Computed values

Task: estimate the r2SCAN+rVV10 result for Re1 Si1 Sr1 [P4/nmm, tetragonal].
Answer: calculated E_gap 0.0 eV

Q: What does PBEsol give for substitutional mercury on the aluminum site in Al1 Cu2 Ni1 [P4/mmm, tetragonal] (1 of 8 replaced)?
A: The substitutional energy is 1.7 eV.

Task: estimate the BEEF-vdW result for substitutional hydrogen on the oxygen site in scheelite-type HfGeO4 (1 of 16 replaced).
Answer: substitutional energy 5.1 eV

Task: estimate the HSE06 result for Au2 Ba2 Sn1 (0 1 0) [Immm, orthorhombic] (9.6-Å-thick slab) (remark: doubtful).
Answer: vacuum work function 3.2 eV

Q: What does r2SCAN give for a (010) film of ScAlO3 (about 8 Å thick (on the ordered crystal's own axes))?
A: The E_vac − E_VBM is 5.6 eV.

Task: estimate the LDA result for the neutral zinc self-interstitial in ordered Mg0.25Cd0.125Zn0.625O [P3m1, trigonal] (48-atom host supercell, chemical potentials taken from the elemental phases) (remark: doubtful: it includes the strain energy of another functional's geometry).
Answer: formation energy 0.8 eV

Task: estimate the PET-MAD-S 1.6 (machine-learned potential) result for Pb2 Se3 Sr1 [Immm, orthorhombic].
Answer: θD from elastic constants 211.0 K

Task: estimate the PBEsol+DMFT result for a neutral sulfur vacancy defect (next to 2 Ti and 1 V) in Mo1 S8 Ti1 V2 [Pmm2, orthorhombic] (supercell size: 24 atoms).
Answer: largest screened d-shell local moment in the paramagnetic phase 0.479 μB and largest instantaneous d-shell magnetic moment 1.841 μB

Q: What does DD-RSH-CAM give for substitutional calcium on the magnesium site (5-fold site) in B1 Mg3 N3 [P4/mmm, tetragonal] (1 of 24 replaced)?
A: The calculated largest Eg near the Fermi energy is 1.865 eV and the calculated highest occupied to lowest unoccupied eigenvalue gap is 1.865 eV.

Task: estimate the HSE06 result for As2 B5 P1 Sb2 (0 1 0) [Imm2, orthorhombic] (6.9-Å-thick slab).
Answer: E_vac − E_VBM 5.3 eV

Task: estimate the r2SCAN result for In2O3 [C2/m].
Answer: effective mass of electrons 0.16 m_0
Measurements on In2O3 (Ia-3) find an electron mass of 0.3 m_e (crystalline).

Task: estimate the SevenNet-0 (machine-learned potential) result for a neutral tellurium vacancy defect (site 6 of 8) in a sheet of Pd1 Te8 Ti1 Zr2 (36-atom host supercell, chemical potentials taken from the elemental phases).
Answer: formation energy 1.6 eV

Task: estimate the PBEsol result for ZrTiCSe [P-6m2].
Answer: density of states N(E) averaged over approximately EF ± 0.4 eV 0.274 states/eV per atom

Q: What does PBEsol give for Co8 In1 (0 0 1) [I4/mmm, tetragonal] (7.1-Å-thick slab)?
A: The E_surf is 2.6 J/m2.

Q: What does MS-PBEl give for neutral antisite silicon on the silver sublattice in Ag2 Si2 Y1 [I4/mmm, tetragonal] (25-atom host supercell, chemical potentials taken from the elemental phases) (remark: doubtful: it includes the strain energy of another functional's geometry)?
A: The formation energy is 1.6 eV.

Task: estimate the WC result for a (001) film of Hf2CoNi6 (about 12 Å thick (on the ordered crystal's own axes)).
Answer: density of states N(E) averaged over approximately EF ± 0.2 eV 1.112 states/eV per atom, spin polarization near the Fermi level -25.15 % and largest single-site spin moment (m_max) 0.705 μB

Task: estimate the HSE06 result for a (100)-cut slab of Al2 Ba1 S4 (thickness t ≈ 8 Å (ordered-cell indices), Te substitution at the outermost S sites).
Answer: conduction band minimum below the vacuum level 2.9 eV

Task: estimate the r2SCAN+D3(BJ) result for a sheet of Nb2Sn3S6Se4 [Cm] (2 layers) (remark: doubtful).
Answer: E_vac − E_VBM 5.7 eV

Task: estimate the HSEsol result for Al1 Ru4 Ti5 (1 1 0) [P4/mmm, tetragonal] (4.3-Å-thick slab).
Answer: calculated E_gap 0.0 eV

Q: What does HSE12s give for Ga1 Nb6 Pt1 (1 0 0) [I4/mmm, tetragonal] (11.9-Å-thick slab)?
A: The calculated E_gap is 0.0 eV.

Task: estimate the r2SCAN+SOC result for N3 Nb1 Zr3 (0 0 1) [Cmcm, orthorhombic] (9.2-Å-thick slab).
Answer: vacuum work function 3.0 eV

Task: estimate the HSE06 result for Ti substituting for In in InAl2BN4 [P-42m] (1 in 8) (remark: doubtful: the cells may differ in a second way, such as a distortion that only some of them made, so their differences needn't come from the stated change).
Answer: calculated largest Eg near the Fermi energy 3.119 eV and calculated highest occupied to lowest unoccupied eigenvalue gap 0.000 eV

Q: What does PBEsol+DMFT give for the (100) surface of TaVSi [P4/nmm] (5.3 Å film)?
A: The largest screened d-shell local moment in the paramagnetic phase is 0.574 μB, the largest instantaneous d-shell magnetic moment is 2.041 μB and the m*/m_band is 1.273.

Task: estimate the LDA result for Ba2 Cu1 Ni1 (11-20) [R3m, rhombohedral] (8.6-Å-thick slab).
Answer: density of states N(E) averaged over approximately EF ± 0.2 eV 0.855 states/eV per atom

Q: What does PBEsol give for Au2 Ga1 Mn1 (1 1 0) [Fm-3m, cubic] (4.5-Å-thick slab) (remark: doubtful)?
A: The spin polarization near the Fermi level is -7.98 %.

Q: What does r2SCAN give for a (010)-cut slab of Bi1 Mg5 Rh6 (approx. thickness: 13 Å, orientation: {110} (parent cubic basis))?
A: The vacuum work function is 4.3 eV.

Task: estimate the rVV10 result for a neutral F vacancy (site 2 of 2) in InRhF6 [C2/m] (32-atom cell).
Answer: total spin magnetic moment of the cell 1 μB and largest single-site spin moment (m_max) 0.667 μB

Task: estimate the r2SCAN result for Hf1 Ni6 Si4 [P-6m2, hexagonal].
Answer: unit cell dimension a 6.523 Å and c 3.567 Å

Task: estimate the r2SCAN+rVV10+SOC result for Al3 Cu2 Ir2 Ni1 [Cmm2, orthorhombic].
Answer: density of states N(E) averaged over approximately EF ± 0.4 eV 0.493 states/eV per atom

Q: What does HSE06 give for Bi1 Mg2 Na3 O6 [C2/m, monoclinic]?
A: The calculated highest occupied to lowest unoccupied eigenvalue gap is 3.713 eV.

Task: estimate the PBEsol result for Co1 Mo1 Nb2 [Fm-3m, cubic].
Answer: density of states N(E) averaged over approximately EF ± 0.4 eV 0.836 states/eV per atom, spin polarization near the Fermi level 18.03 % and largest single-site spin moment (m_max) 0.974 μB

Task: estimate the r2SCAN+SOC result for the (100) surface of Zr3TiN4 [I4/mmm] (6.7 Å film).
Answer: vacuum work function 2.2 eV